r2SCAN run on hexagonal tantalum disilicide (TaSi2) (space group P6222), missing Ta atom finished: point-defect relaxation volume from a 162-site supercell calculation = -4.4 Å^3
optB88-vdW//rev-vdW-DF2 run on reaction Ti(CH3CH(CH2)CH3)F3* → Ti(CH3C(CH2)CH3)F3* + H* on Al-terminated γ-TiAl(110) (remark: the same calculation in rev-vdW-DF2 missed its lab check; the barrier may be too low, as DFT didn't follow the whole path) finished: activation energy (E_a) relative to the adsorbed reactant state = 0.51 eV
CCSD(T)//PBE0-D3(BJ) run on gas-phase reaction MgF2 → MgF + F (remark: not checked against measurements) finished: enthalpy of bond dissociation at 298 K = 580.3 kJ/mol
rev-vdW-DF2 run on adsorbed layer of Cl atoms on Ru(0001), in-plane cell area 1.02 nm² finished: mean reaction energy per adsorbate for forming the adlayer from Cl2(g), at 1.0 nm⁻² = -2.61 eV, mean reaction energy per adsorbate for forming the adlayer from Cl2(g), at 2.9 nm⁻² = -2.62 eV, mean reaction energy per adsorbate for forming the adlayer from Cl2(g), at 3.9 nm⁻² = -2.62 eV, mean reaction energy per adsorbate for forming the adlayer from Cl2(g), at 5.9 nm⁻² = -2.53 eV, mean reaction energy per adsorbate for forming the adlayer from Cl2(g), at 6.9 nm⁻² = -2.45 eV, mean reaction energy per adsorbate for forming the adlayer from Cl2(g), at 7.9 nm⁻² = -2.33 eV
B2GP-PLYP-D3(BJ)//ωB97X-D3(BJ) run on the gas-phase ion-pair formation e⁻ + CoHF2 → CoF2⁺ + H⁻ + e⁻ (remark: not checked against measurements; spin-contaminated) finished: 0 K thermochemical limit for the reaction = 11.72 eV
transition-state theory on PBE0-D3(BJ) run on gas-phase reaction Sn(OEt)4 + NH3 → Sn(NH2)(OEt)3 + EtOH (remark: not checked against measurements; the saddle lies below the separated products; the barrier from the reactants' complex may be much higher) finished: log10(k′/s⁻¹), with k′ the pseudo-first-order rate constant at 100 Pa co-reactant and 200 °C = 1.7, log10(k′/s⁻¹), with k′ the pseudo-first-order rate constant at 100 Pa co-reactant and 300 °C = 1.8, log10(k′/s⁻¹), with k′ the pseudo-first-order rate constant at 100 Pa co-reactant and 400 °C = 1.9
r²SCAN+rVV10 run on free-standing ZrO2 slab (parent phase: monoclinic P21/c, orientation: (001), cation layers: 6), H2O coverage of 1 per 27 Å² on each side (remark: the same calculation in HSE06 missed its lab check; sensitive to the arrangement of H; the k-mesh can miss a band edge) finished: average bulk-referenced IP of the two surfaces = 7.07 eV
PBEsol ΔSCF on r²SCAN+rVV10 geometries run on bare W(110), Sn atom (in C4H12N2Sn; bonded to 2 N, and to 4 W of the surface) of reacted Sn(NMe2)4 (split into C4H12N2Sn (on W) and 2 × C2H6N (on W)), coverage 0.88 per nm² (remark: its lab check passed, but had no case like this; its calibration, in a metal, may not carry over; other products may be lower) finished: E_B(Sn 3d5/2) (E_F = 0, calibrated to one experimental line) = 485.16 eV
r2SCAN run on amorphous In-Ga-Zn oxide (In:Ga:Zn = 5:1:3), O atom (neighbours Ga at 1.89 Å (which has 4 O), Zn at 2.02 Å (4 O), In at 2.24 Å (6 O), In at 2.42 Å (5 O); 2.7 Å from the defect) at an O vacancy (charge 0; the missing O was bonded to 4 In; nearest metals In at 1.7 Å, In at 1.9 Å, In at 2.1 Å, In at 2.6 Å and Zn at 3.2 Å) (remark: such values missed their lab check; a learned potential made the glass; it may ionize in a larger cell) finished: ¹⁷O NMR quadrupolar coupling parameter C_Q = 1.86 MHz, EFG tensor asymmetry = 0.39
HSE06 on r²SCAN geometries run on InGaZnO4 (amorphous, low density, 4.75 g/cm³), In atom (neighbours O at 2.10, 2.12, 2.16, 2.18 and 2.26 Å; nearest metal Zn at 2.88 Å; 2.52 Å from the defect) at an O vacancy (charge +1; the missing O was bonded to 3 In; nearest metals In at 2.1 Å, In at 2.3 Å, In at 2.5 Å, Ga at 3.2 Å and Zn at 3.6 Å) (remark: not checked against measurements; a learned potential made the glass; it may ionize in a larger cell; this method's Ga and In couplings were 30 to 70% too small in two measured radicals; the isotropic part lacks core polarization; this form is never the stable one in HSE06) finished: isotropic part of the ¹¹⁵In hyperfine tensor = 834 MHz, principal hyperfine parameter A_ii of ¹¹⁵In (smallest in magnitude) = 824 MHz, ¹¹⁵In hyperfine coupling tensor principal component (intermediate in magnitude) = 826 MHz, largest-magnitude eigenvalue of the In-115 hyperfine matrix = 852 MHz
ωB97X-D3(BJ) run on gaseous MoI, name: molybdenum monoiodide finished: zero-point energy E_ZP = 0.014 eV, ω_harm = 233 cm-1
binary-encounter-Bethe (BEB) theory on Hartree-Fock orbitals with an ωB97M-V threshold run on gaseous FeBr2(CO), name: dibromo(carbonyl)iron (remark: not checked against measurements; its ionization threshold is unsure; Hartree-Fock's electronic state may differ from DFT's) finished: total EI cross section (70 eV) = 13.4 Å², total EI cross section (100 eV) = 12.9 Å², total EI cross section (200 eV) = 10.2 Å², total EI cross section (500 eV) = 6.13 Å², total EI cross section (1000 eV) = 3.77 Å²